DFT results

Task: estimate the HSE06 hybrid DFT result for CdZn2STe2 in C222 (-1% biaxial strain in the (001) plane).
Answer: volume 24.6 Å³ per atom